{"compound": "In_Ta in a-Cu50Ta50", "system": "mean over sites", "method": "RPBE on r²SCAN geometries", "remark": "the same calculation in r2SCAN missed its lab check; a learned potential made the glass; only 2 sites gave a value; sites were chosen for an easy hop of the host's atom", "ΔQ relative to Ta self-diffusion (ΔEm − Eb, vacancy mechanism, Eb > 0 for attraction) [eV]": -0.70}
{"compound": "Sb_Ta in a-TaB2", "system": "mean over sites", "method": "RPBE on r²SCAN geometries", "remark": "not checked against measurements; a learned potential made the glass; only 2 sites gave a value; sites were chosen for an easy hop of the host's atom", "ΔQ relative to Ta self-diffusion (ΔEm − Eb, vacancy mechanism, Eb > 0 for attraction) [eV]": -1.94}